Computed values

At the HSE06+D3 level, monoclinic Ca4SO3Cl4 (C2) (remark: doubtful: the cell and its end members may not have kept one structure) shows a mixing energy relative to CaOCl and CaSCl in the C2/m structure of 3.383 meV atom⁻¹.
At the r2SCAN level, Nb_Si in cubic strontium metasilicate (Pm-3m) (on 1 of 8 sublattice sites) shows a cell spin magnetic moment of 1 μ_B.
At the PBEsol level, the (010) surface of orthorhombic V2Ru2Ga intermetallic (Cmcm) (film thickness 10.6 Å) shows a WF of 5.09 eV.
At the r2SCAN level, Cs2InBr3Cl2 (Cm) shows a ΔH_f of -1.76 eV/atom.
At the PBEsol level, the (100) surface of tetragonal USiSe (I4/mmm) (film thickness 5.8 Å) shows an avg. NN distance r_NN of 2.693 Å, a film thickness (nucleus to nucleus) of 4.061 Å and a minimum nearest-neighbour distance of 2.368 Å.
According to r2SCAN, the (11-20) surface of hexagonal BaCdOS (P63mc) (film thickness 10.4 Å) has a surface energy σ of 0.58 J m⁻².
According to PBEsol, tetragonal W2RuNi intermetallic (I4/mmm) has a ΔH_f of 0.00 eV/atom.
According to HSE06, the (010) surface of Nb2Mo3Si10 (Fmmm) (8.0 Å film) has a WF of 4.34 eV.
According to PET-OMat-S (machine-learned potential), monoclinic ordered In0.5Ga0.5S (C2/c) has a ΔH_f of -0.56 eV/atom.
At the r2SCAN level, neutral Pt_Ir (next to 10 Ir and 2 Pt) in cubic Ir7Pt intermetallic (Fm-3m) (32-atom supercell) shows a mean radial displacement of the defect's first coordination shell (positive outward) of 0.021 Å and a maximum change in position of a host atom of 0.025 Å.
According to PBEsol, Cd_Mg in tetragonal MgTiZn6 intermetallic (P4/mmm) (on 1 of 4 sublattice sites) has a density of states within about 0.4 eV of the Fermi energy of 0.524 states/eV per atom.
At the HSE06 level, neutral V_Ni (12-fold site) in hexagonal LaNi6Si4 (lanthanum nickel silicide) (P-6m2) (33-atom supercell) shows a density of states within about 0.4 eV of the Fermi energy of 0.430 states/eV per atom.
According to BEEF-vdW, Cu3TaSSe3 (R3m) has a CBM effective mass of 1.18 mₑ.
At the PBEsol level, Hf2MnFe3 (R-3m) shows a mean atomic volume of 13.6 Å^3/atom.
At the r2SCAN level, the (11-20) surface of Cd4SnS3Te2 (R3m) (4.1 Å film) shows an avg. NN distance r_NN of 2.538 Å, a film thickness (nucleus to nucleus) of 3.518 Å and a minimum nearest-neighbour distance of 2.423 Å.
At the r2SCAN level, Hg_Zn in hexagonal Mg3Pt3Zn2 intermetallic (P63/mcm) (on 1 of 8 sublattice sites) shows a lattice parameter a of 7.729 Å, a c of 5.158 Å, an avg. dopant–NN distance (8 neighbors) of 2.776 Å and a lattice volume change on a per-atom basis of 1.821 %.